Simulation summary

- HfSeH₂ (No. 166), under biaxial strain of -2% in the (0001) plane: HSE06+D3 volume per atom 12.2 A^3/atom